Computed values

Cu3 Li1 O2 in R$\bar{3}$m, #166, neutral native O interstitial (O$_\text{i}$), relative to the pure elements, supercell of 24 atoms by LDA (remark: doubtful: it includes the strain energy of another functional's geometry) -> formation energy -0.5 eV
Pd1 S1 Se1 in P2$_1$/c, #14, neutral S vacancy (VS), relative to the pure elements, supercell of 24 atoms by PET-OMAD-S (machine-learned potential) -> formation energy 2.4 eV
Ti2ReB2 in P4/mbm, neutral B interstitial, 30-atom cell, from the pure elements by PBEsol -> formation energy 2.5 eV
O8 Pb1 Ru3 in Cmmm, #65, neutral O vacancy (VO) (next to 1 O, 1 Pb and 2 Ru), relative to the pure elements, supercell of 24 atoms by MACE-MPA-0 (machine-learned potential) -> formation energy 1.9 eV
Te1 Zn1 in F$\bar{4}$3m, #216, neutral native Te interstitial (Te$_\text{i}$), Te-rich environment, 32 atoms per supercell by PBE -> formation energy 2.5 eV
Ge1 Pb1 Si4 in P3m1, #156, neutral Si vacancy (VSi) (site 2 of 4), relative to the pure elements, supercell of 24 atoms by LDA (remark: doubtful: it includes the strain energy of another functional's geometry) -> formation energy 0.4 eV
Al2 Ga1 In1 N4 in Pmm2, #25, neutral Ga vacancy (VGa), relative to the pure elements, supercell of 32 atoms by r²SCAN -> formation energy 7.3 eV
2H-WSe$_2$, neutral Se vacancy (VSe), W-rich environment, 24 atoms per supercell by PBE+D3(BJ) -> formation energy 2.4 eV
Co3 Ni1 Si8 in Pm$\bar{3}$m, #221, neutral Si vacancy (VSi), relative to the pure elements, supercell of 24 atoms by PBEsol -> formation energy 2.7 eV
Mg2 Sr1 in P6$_3$/mmc, #194, neutral Mg vacancy (VMg) (site 1 of 2), Mg-rich environment, 36 atoms per supercell by MACE-MPA-0 (machine-learned potential) -> formation energy 0.9 eV
Hf6C5 in C2/m, neutral Hf vacancy (site 1 of 2), 33-atom cell, C-rich by PBEsol -> formation energy 5.9 eV
S1 Se1 Zn2 in P3m1, #156, neutral Zn vacancy (VZn) (next to 3 S and 1 Se), +1% biaxial (0001) strain, 36-atom supercell, elemental reference states by PBE (remark: doubtful) -> formation energy 3.5 eV
C1 Si3 in P3m1, #156, neutral Si vacancy (VSi) (site 1 of 9), C-rich environment, 36 atoms per supercell by r2SCAN+rVV10 (remark: doubtful: it includes the strain energy of another functional's geometry) -> formation energy 0.2 eV
Si7 Sn1 in P$\bar{4}$3m, #215, neutral Sn vacancy (VSn), Sn-rich environment, 32 atoms per supercell by PBEsol (remark: doubtful) -> formation energy 3.2 eV
wurtzite AlN, neutral Al vacancy (VAl), N-rich chemical potentials, 36 atoms per supercell, biaxial ε$_∥$ = -1.5% in (0001) by PBE -> formation energy 6.4 eV
Ag1 P4 Ti1 Zn3 in P$\bar{4}$3m, #215, neutral antisite Ti on the P sublattice (TiP), relative to the pure elements, supercell of 36 atoms by PBE -> formation energy -2.5 eV
Mo1 S2 Se2 V1 in P$\bar{6}$m2, #187, neutral antisite Mo on the vanadium sublattice (Mo$_\text{V}$), relative to the pure elements, supercell of 24 atoms by PET-OMat-S (machine-learned potential) (remark: doubtful: it includes the strain energy of another functional's geometry) -> formation energy 0.2 eV
Hg2 Te3 Zn1 in C2, #5, neutral antisite Hg on the Zn sublattice (HgZn), 24-atom supercell, -2% in-plane biaxial strain, (100)-oriented in the ordered crystal's frame, pure-element reservoirs by PET-MAD-S 1.6 (machine-learned potential) -> formation energy 0.6 eV
S1 Se2 Te1 Zn4 in I$\bar{4}$2m, #121, neutral Se vacancy (VSe), relative to the pure elements, supercell of 32 atoms by PET-OMat-S (machine-learned potential) -> formation energy 3.2 eV
Ti2CN in R-3m, neutral Ti vacancy, 28-atom cell, from the pure elements by SevenNet-0 (machine-learned potential) -> formation energy 5.3 eV
Hf2 O8 Ti1 Zr1 in Pm, #6, neutral O vacancy (VO) (next to 1 Hf and 2 Zr), relative to the pure elements, supercell of 24 atoms by r2SCAN+D3(BJ)-ATM (remark: doubtful: it includes the strain energy of another functional's geometry) -> formation energy 6.2 eV
Hf1 N3 Ti1 Zr1 in Imm2, #44, neutral N vacancy (VN) (site 3 of 3), relative to the pure elements, supercell of 30 atoms by PET-OMAD-S (machine-learned potential) -> formation energy 3.1 eV
PtCuAl3 in P3m1, neutral Cu-on-Al antisite (next to 3 Cu and 3 Pt), 30-atom cell, from the pure elements by PET-MAD-S 1.6 (machine-learned potential) -> formation energy 0.8 eV
Mg1 Pb1 Se1 Te1 in R3m, #160, neutral antisite Te on the Mg sublattice (TeMg), relative to the pure elements, supercell of 28 atoms by r²SCAN -> formation energy 3.4 eV
Mo1 S4 W1 in R3m, #160, neutral S vacancy (VS) (site 2 of 4), relative to the pure elements, supercell of 24 atoms by vdW-DF-cx (remark: doubtful: it includes the strain energy of another functional's geometry) -> formation energy 3.5 eV
Al3 As5 Ga2 in Cm, #8, neutral antisite As on the Ga sublattice (AsGa) (site 2 of 2), relative to the pure elements, supercell of 30 atoms by r²SCAN -> formation energy 2.4 eV
La5Sn3 in P63/mcm, neutral Sn vacancy, 32-atom cell, La-rich by PBEsol -> formation energy 1.0 eV
HfZr3CN3 in R3m, neutral N interstitial, 32-atom cell, from the pure elements by PBEsol -> formation energy 2.6 eV
orthorhombic CaH$_2$, neutral native H interstitial (H$_\text{i}$), Ca-rich environment, 24 atoms per supercell by PBEsol (remark: doubtful: it includes the strain energy of another functional's geometry) -> formation energy 2.5 eV
Al3 Ga1 N4 in Pm$\bar{3}$m, #221, neutral native N interstitial (N$_\text{i}$), relative to the pure elements, supercell of 32 atoms by r²SCAN (remark: doubtful: it includes the strain energy of another functional's geometry) -> formation energy 5.3 eV
Ag3 In1 in P$\bar{3}$m1, #164, neutral Ag vacancy (VAg) (next to 9 Ag and 3 In), Ag-rich environment, 36 atoms per supercell by r²SCAN -> formation energy 0.7 eV
GaSc5N6 in Pm, neutral Ga interstitial, 24-atom cell, from the pure elements by r²SCAN -> formation energy 4.7 eV